Simulation summary

* As2NiSrTi (C2, No. 5): MACE-MPA-0 (machine-learned potential) transverse speed of sound in a polycrystal 1.849 km/s, elastic Debye temperature 225.9 K
* Al2CoMnPt2Ti2 (C2, No. 5): PET-OMat-S (machine-learned potential) (remark: not the ground state) transverse speed of sound in a polycrystal 2.759 km/s, elastic Debye temperature 382.0 K
* CdSeTe4Zn4 (Imm2, No. 44): r²SCAN transverse speed of sound in a polycrystal 2.028 km/s, elastic Debye temperature 220.7 K
* AlCuScSn (Pmmm, No. 47): HSE12s transverse speed of sound in a polycrystal 3.109 km/s, elastic Debye temperature 390.4 K
* AgAl5Co4 (P4/mmm, No. 123): r²SCAN transverse speed of sound in a polycrystal 3.689 km/s, elastic Debye temperature 529.1 K
* CuFe3Pt4 (P4/mmm, No. 123): GGA-PBEsol transverse speed of sound in a polycrystal 2.534 km/s, elastic Debye temperature 355.5 K
* GeSi3Te4Ti2Zr2 (Cc, No. 9): PET-MAD-S 1.6 (machine-learned potential) (remark: doubtful: it relaxed to a cell whose proportions differ from the given one's by over 8%) transverse speed of sound in a polycrystal 2.270 km/s, elastic Debye temperature 265.8 K
* YAg (Cmcm): HSE06 transverse speed of sound in a polycrystal 1.514 km/s, elastic Debye temperature 174.2 K